Calculated properties

Formula  Symmetry  Theory  R(450 nm) [%]  R(550 nm) [%]  R(633 nm) [%]  R(650 nm) [%]
Hf3 Mg1 Zn4  #47  r²SCAN  55  55  56  56